crystal & case & functional & remark & result \\
\hline
low-density amorphous InGaZnO$_{4}$ (4.75 g/cm³) & In atom (bonded to 5 O and 1 H; to 6 O without the defect; 2.34 Å from the defect) at an O vacancy holding one H (charge +1; as H on metal; the missing O was bonded to 1 In, 2 Ga and 1 Zn; nearest metals Ga at 1.9 Å, Ga at 2.2 Å, In at 2.3 Å, Zn at 2.5 Å and Ga at 3.0 Å) & r²SCAN & such values missed their lab check, which had only other elements; a learned potential made the glass; the sign means little, as η is near 1 & quadrupole coupling C_Q of ¹¹⁵In 201 MHz; field-gradient asymmetry η 0.95 \\
amorphous In-Ga-Zn oxide (In:Ga:Zn = 4:2:3) & In atom (bonded to 5 O at 2.02 to 2.23 Å), defect-free, quenched sample 5 & HSE06 on r²SCAN geometries & such values missed their lab check, which had only other elements; a learned potential made the glass & quadrupole coupling C_Q of ¹¹⁵In -254 MHz \\
amorphous multicomponent oxide with In, Ga and Zn cations in a mole ratio of 3:1:2 & In atom (bonded to 5 O; 3.96 Å from the defect) at interstitial H (charge -1; as H on metal; nearest metals Zn at 1.6 Å, Zn at 1.7 Å, Ga at 3.1 Å, In at 3.3 Å and In at 3.3 Å) & HSE06 on r²SCAN geometries & such values missed their lab check, which had only other elements; a learned potential made the glass; usually not the lowest form at this charge & quadrupole coupling C_Q of ¹¹⁵In 345 MHz \\
amorphous multicomponent oxide with In, Ga and Zn cations in a mole ratio of 3:1:1 & In atom (bonded to 6 O; 3.39 Å from the defect) at an O vacancy (charge +2; the missing O was bonded to 4 In; nearest metals In at 2.4 Å, Ga at 2.4 Å, In at 2.6 Å, In at 2.7 Å and In at 2.7 Å) & r²SCAN & such values missed their lab check, which had only other elements; a learned potential made the glass; the structure isn't a minimum in HSE06 & quadrupole coupling C_Q of ¹¹⁵In 175 MHz; field-gradient asymmetry η 0.79 \\
amorphous multicomponent oxide with In, Ga and Zn cations in a mole ratio of 2:1:1 & In atom (bonded to 6 O; 2.66 Å from the defect) at interstitial H (charge -1; as a hydroxyl; nearest metals Ga at 2.4 Å, In at 2.7 Å, In at 2.7 Å, In at 2.8 Å and In at 2.8 Å) & HSE06 on r²SCAN geometries & such values missed their lab check, which had only other elements; a learned potential made the glass; metals trap two of the electrons, and in HSE06 such forms are almost never as stable as charge +1 & quadrupole coupling C_Q of ¹¹⁵In 287 MHz \\
amorphous In-Ga-Zn oxide (In:Ga:Zn = 5:1:3) & In atom (bonded to 4 O and 1 H; to 6 O without the defect; 1.84 Å from the defect) at interstitial H (charge -1; as H on metal; nearest metals Zn at 1.7 Å, In at 1.8 Å, Zn at 2.6 Å, Zn at 3.1 Å and Ga at 3.2 Å) & r²SCAN & such values missed their lab check, which had only other elements; a learned potential made the glass; usually not the lowest form at this charge & quadrupole coupling C_Q of ¹¹⁵In 108 MHz; field-gradient asymmetry η 0.32 \\
amorphous multicomponent oxide with In, Ga and Zn cations in a mole ratio of 1:3:6 & In atom (bonded to 4 O and 1 H; to 5 O without the defect; 1.83 Å from the defect) at an O vacancy holding two H (charge 0; as two H on metals; the missing O was bonded to 1 In, 1 Ga and 1 Zn; nearest metals Ga at 2.2 Å, Zn at 2.2 Å, In at 2.3 Å, Zn at 3.3 Å and Zn at 3.5 Å) & r²SCAN & such values missed their lab check, which had only other elements; a learned potential made the glass & quadrupole coupling C_Q of ¹¹⁵In 222 MHz; field-gradient asymmetry η 0.78 \\
amorphous In$_{2}$O$_{3}$ & In atom (bonded to 5 O; 3.13 Å from the defect) at interstitial H (charge +1; as a hydroxyl; nearest metals In at 2.7 Å, In at 2.8 Å, In at 3.1 Å, In at 3.2 Å and In at 3.2 Å) & LAK on r²SCAN geometries & such values missed their lab check, which had only other elements; a learned potential made the glass; includes a lasting rearrangement of the glass; the sign means little, as η is near 1 & quadrupole coupling C_Q of ¹¹⁵In 126 MHz \\
amorphous indium gallium oxide with an atomic In:Ga ratio of 3:1 & In atom (bonded to 5 O; to 6 O without the defect; 2.77 Å from the defect) at interstitial H (charge +1; as a hydroxyl; nearest metals In at 2.7 Å, In at 2.8 Å, In at 2.8 Å, In at 3.0 Å and In at 3.0 Å) & LAK on r²SCAN geometries & such values missed their lab check, which had only other elements; a learned potential made the glass; includes a lasting rearrangement of the glass & quadrupole coupling C_Q of ¹¹⁵In 146 MHz \\
amorphous In-Zn oxide (In:Zn = 1:1) & In atom (bonded to 5 O; 2.61 Å from the defect) at an O vacancy (charge +2; the missing O was bonded to 4 In; nearest metals In at 2.1 Å, In at 2.3 Å, In at 2.6 Å, In at 2.7 Å and Zn at 3.0 Å) & LAK on r²SCAN geometries & such values missed their lab check, which had only other elements; a learned potential made the glass; includes a lasting rearrangement of the glass & quadrupole coupling C_Q of ¹¹⁵In 209 MHz \\
amorphous multicomponent oxide with In, Ga and Zn cations in a mole ratio of 10:1:1 & In atom (bonded to 5 O at 2.09 to 2.25 Å), quenched structure 4, no defects & HSE06 on r²SCAN geometries & such values missed their lab check, which had only other elements; a learned potential made the glass & quadrupole coupling C_Q of ¹¹⁵In 363 MHz \\